Computed values

EV93 predicts that the (001) surface of CsAuTe2Se in C2/c (11.4 Å film) has an electron affinity of 3.2 eV.
DFT (r2SCAN) gives a neutral vacant C site (site 4 of 5) in NbSi4C5 in R3m (calculated in a cell of 40 atoms) (remark: doubtful: the average over energy may be far from the value at the Fermi level itself, and can even change the other way) a density of states within about 0.4 eV of the Fermi level of 0.219 states/eV per atom.
DFT (r2SCAN) gives the (11-20) face of CaY3 in P-6m2 (t_film = 7.2 Å) a mean distance to the nearest neighbour of 3.473 Å, a distance between the film's outermost nuclei of 5.935 Å and a shortest distance between two atoms of 3.361 Å.
hybrid DFT (HSE06) gives a neutral Pt-on-Cu antisite (site 2 of 3) in PtCu6 in R-3m (calculated in a cell of 28 atoms) a density of states within about 0.4 eV of the Fermi level of 0.231 states/eV per atom.
MS1 gives a Zr-on-Nb substitution in beta-diniobium carbide in P-31m (sublattice concentration 1/18) a density of states within about 0.4 eV of the Fermi level of 0.500 states/eV per atom.
DFT (PBEsol) predicts that a neutral Al-on-In antisite (site 3 of 3) in In3GaAl4N8 in Cm (calculated in a cell of 32 atoms) has a calculated widest gap near the Fermi level of 1.500 eV and a calculated gap between filled and empty levels of 1.500 eV.
hybrid DFT (HSE06) gives Sr4PSbI2 in P2/m a formation energy of -1.5 eV/atom.
DFT (r2SCAN) gives the (11-20) face of LiSrZnF6 in P312 (t_film = 10.3 Å) a mean distance to the nearest neighbour of 1.944 Å, a distance between the film's outermost nuclei of 9.758 Å and a shortest distance between two atoms of 1.825 Å.
r²SCAN+D4 gives a neutral Cs vacancy (4-fold site) in Cs4ZnAs2 in R-3m (28-atom cell, from the pure elements) a formation energy of 1.9 eV.
DFT (r2SCAN) gives AgNi2Cu2 in Fmm2 a volume of 12 Å³/atom.
DFT (r2SCAN) gives Ti2Pt2InSb in I-42d a volume of 20 Å³/atom.
DFT (PBEsol) gives Sc4Zn in I4/mmm a volume of 22 Å³/atom.
PET-MAD-S 1.6 (machine-learned potential) predicts that Ba2MoW5Se6 in Pm has a bulk modulus of 54 GPa.
DFT (r2SCAN) predicts that a sheet of Ag2TcBr6 has a work function of 6.0 eV.
r²SCAN+rVV10 predicts that a Si-on-Ru substitution in L12 NbRu3 (sublattice concentration 1/24) (remark: doubtful) has a substitution energy of -1.3 eV.
HSE12 gives a Co-on-Ti substitution in B11 TiAu (sublattice concentration 1/16) (remark: doubtful: the cells may be in different spin or electronic states, so their differences needn't come from the stated change) a density of states within about 0.4 eV of the Fermi level of 0.363 states/eV per atom.
hybrid DFT (HSE06) predicts that a neutral Au-on-Rh antisite in Mg4RhPd2Au in R-3m (calculated in a cell of 32 atoms) has a density of states within about 0.4 eV of the Fermi level of 0.306 states/eV per atom.
hybrid DFT (HSE06) gives a neutral interstitial H atom in ordered BaSe0.25Te0.75 in Cmmm (32-atom supercell, referenced to the pure elements) (remark: doubtful: it includes the strain energy of another functional's geometry) a formation energy of 2.0 eV.
hybrid DFT (HSE06) gives the (110) face of HfTiPdCu in P4mm (t_film = 9.1 Å) a density of states within about 0.2 eV of the Fermi level of 0.505 states/eV per atom.
DFT (PBEsol) gives a Cd-on-Au substitution in YbAu4 in C2/m (sublattice concentration 1/24) (remark: doubtful: two programs disagree under PBEsol) a density of states within about 0.4 eV of the Fermi level of 3.178 states/eV per atom.
DFT (PBEsol) predicts that the (11-20) face of La2AuZnSi2 in P-6m2 (t_film = 10.6 Å) has a surface energy of 1.3 J/m2.
DFT (r2SCAN) gives a Si-on-Al substitution in H-phase Ti2AlN (sublattice concentration 1/8) a lattice constant a of 2.974 Å, a lattice constant c of 13.52 Å, a mean distance from the doped site to its 12 nearest neighbours of 2.868 Å and a change in volume per atom of -0.958 %.
DFT (PBEsol) predicts that an Al-on-Si substitution (site 3 of 4) in SnGeSi4N8 in Pm (sublattice concentration 1/8) has a substitution energy of 1.6 eV.
hybrid DFT (HSE06) gives FeGe5N6O3 in P1 (mid pair) a calculated widest gap near the Fermi level of 1.774 eV, a calculated gap between filled and empty levels of 1.389 eV, a net spin moment of the cell of 8 μB, a largest spin moment on one atom of 3.776 μB and an interaction energy of the pair (negative for attraction) of -0.170 eV.
hybrid DFT (HSE06) gives the (010) face of MgCd2Te3 in Cc (t_film = 6.9 Å) a surface energy of 0.3 J/m2.
DFT (PBEsol) predicts that a neutral vacant Hf site in HfIrGe in P63mc (36-atom supercell, referenced to the pure elements) has a formation energy of 3.4 eV.
DFT (PBEsol) predicts that In substituting for Zn (next to 2 S and 2 Se) in Cd2Zn3S2Se3 in Imm2 (1 in 9) (remark: doubtful: the moment doesn't fit the electron count, so bands are partly filled on this k-mesh) has a net spin moment of the cell of 0.733 μB and a largest spin moment on one atom of 0.149 μB.
DSH gives a Cd-on-In substitution (site 2 of 2) in Y2ScIn3Se6 in C2/m (sublattice concentration 1/12) (remark: doubtful) a net spin moment of the cell of 1 μB.
HSE06+D3(BJ) predicts that Sc substituting for Nb in 1T-NbSe2 in P-3m1 (11.1% Sc) has a density of states within about 0.4 eV of the Fermi level of 0.391 states/eV per atom.
HISS gives TlTaF6 in Fm-3m a calculated smallest direct gap of 7.106 eV.
HSE12 gives a Ga-on-Pt substitution in PtZn7 in Fm-3m (sublattice concentration 1/4) a density of states within about 0.4 eV of the Fermi level of 0.254 states/eV per atom.
DFT (r2SCAN) predicts that the (100) surface of Ba2MgB2S6 in C2/m (5.0 Å film) has a surface energy of 0.5 J/m2.